HfO2 (amorphous, 6.7 surface F per nm²), HfCl4 adsorbed on a full inhibitor layer of aniline (bound by aniline → aniline*; 3.3 per nm²), A = 1.19 nm², P = 10 Pa by transition-state theory on HSE06-D3(BJ)//r2SCAN+rVV10 (remark: not checked against measurements; one patch of a glass that a learned potential made; the slab has a lower form; with estimated vibrations) → log10 of the equilibrium fractional coverage by the intact molecule, ignoring reactions (250 °C) -6.9
clean Cu(111), reaction [C6H5N]H* + SiH2(NEt2)2 → [C6H5N]SiH2(NEt2)* + HNEt2 (SiH2(NEt2)2 = bis(diethylamino)silane) at a full inhibitor layer of aniline (bound by aniline → C6H6N* + ½ H2; 5.4 per nm²), less one molecule per cell,, lateral cell area: 1.48 nm² by optB88-vdW//r2SCAN+rVV10 (remark: not checked against measurements; a higher saddle may lie on the way; an unconfirmed saddle) → transition-state energy (relative to the separated reactants) 1.78 eV, activation barrier (from the adsorbed state) 2.58 eV
native oxide of molybdenum, modeled as amorphous MoO3 with 4.1 OH per nm², reaction [C2H3O2]* + MoO2Cl2 → Cl* + [C2H3O2]MoO2Cl* at a full inhibitor layer of acetic acid (bound by AcOH + OH* → C2H3O2* + H2O; 4.1 per nm²), less one molecule per cell,, A = 1.46 nm², P = 10 Pa by transition-state theory on rev-vdW-DF2//r2SCAN+rVV10 (remark: not checked against measurements; a structure isn't fully relaxed; from a constrained structure, not a true saddle; one patch of a glass that a learned potential made; the product can fall back, so it assumes a further step that takes 1 s; the reference layer relaxed to a lower form; with estimated vibrations) → log10 of the net rate per site in s⁻¹, ignoring competing reactions (250 °C) -8.0, log10 of the net rate per site in s⁻¹, ignoring competing reactions (400 °C) -9.4, log10 of the net rate per site in s⁻¹, ignoring competing reactions (550 °C) -10.2
bare NiSi(010) slab cut from the Pnma cell with b as its shortest edge, reaction RuCp2 → C10H9Ru* + H* (by C-H scission; RuCp2 = bis(cyclopentadienyl)ruthenium), lateral cell area: 1.13 nm² by rev-vdW-DF2//r2SCAN+rVV10 (remark: r2SCAN+rVV10 missed its lab check on barriers; a higher saddle may lie on the way; crowded by its periodic images; the adsorbed molecule has a nearly broken bond; the slab has a lower form) → activation barrier (from the adsorbed state) 1.46 eV
Cu2O(100) with 5.6 bridging OH per nm² (a model of copper's native oxide), reaction C2H5O* + H2O → EtOH + OH* at a full inhibitor layer of ethanol (bound by EtOH + OH* → C2H5O* + H2O; 5.6 per nm²), 1.43 nm² cell, gas at 10 Pa by transition-state theory on r2SCAN+rVV10 (remark: this method missed its lab check on layers' densities and losses) → Arrhenius activation energy of the reaction from the adsorbed state (250 °C) 0.70 eV, log10 of the prefactor of the reaction from the adsorbed state in s⁻¹ (250 °C) 11.9, log10 of the rate constant of the reaction from the adsorbed state in s⁻¹ (250 °C) 5.2, log10 of the reverse rate constant in s⁻¹ (250 °C) 10.2, log10 of the reaction probability per collision (250 °C) -9.2
Ge(100)-(2×1) with two H per dimer, one on each dimer atom, HfCl4 adsorbed, lateral cell area: 1.28 nm² by transition-state theory on optB88-vdW//r2SCAN+rVV10 (remark: not checked against measurements) → Arrhenius activation energy of molecular desorption (250 °C) 0.53 eV, log10 of the rate constant of molecular desorption in s⁻¹ (150 °C) 10.0, log10 of the rate constant of molecular desorption in s⁻¹ (250 °C) 11.2, log10 of the rate constant of molecular desorption in s⁻¹ (350 °C) 12.0, log10 of the rate constant of molecular desorption in s⁻¹ (450 °C) 12.6
amorphous Al2O3 with 7.2 OH per nm², MoCl5 adsorbed on a full inhibitor layer of benzoic acid (bound by PhCOOH + OH* → C7H5O2* + H2O; 4.5 per nm²), less one molecule per cell,, 1.11 nm² cell, gas at 10 Pa by transition-state theory on optB88-vdW//r2SCAN+rVV10 (remark: not checked against measurements; one patch of a glass that a learned potential made; the slab has a lower form; with estimated vibrations) → log10 of the equilibrium fractional coverage by the intact molecule, ignoring reactions (400 °C) -6.3
clean W(110), Hf(NO3)4 adsorbed on a full inhibitor layer of butanethiol (bound by BuSH → C4H9S* + ½ H2; 6.1 per nm²), less one molecule per cell,, lateral cell area: 1.48 nm² by transition-state theory on optB88-vdW//r2SCAN+rVV10 (remark: not checked against measurements; the adsorbed precursor is ionized, so this holds only at about one per cell; the reference layer relaxed to a lower form; with estimated vibrations) → Arrhenius activation energy of molecular desorption (250 °C) 1.23 eV, log10 of the rate constant of molecular desorption in s⁻¹ (150 °C) 3.0, log10 of the rate constant of molecular desorption in s⁻¹ (250 °C) 5.8, log10 of the rate constant of molecular desorption in s⁻¹ (350 °C) 7.7